TaNi3 [Pm-3n], Fe substituting for Ni, 1 in 24
functional: r²SCAN
density of states within about 0.4 eV of the Fermi level: 0.782 states/eV per atom
spin polarisation near the Fermi level: -9.40 %
net spin moment of the cell: 4.005 μB
largest spin moment on one atom: 2.727 μB